DFT-r2SCAN run on TiGeO4 (Cmmm) finished: bulk modulus = 241 GPa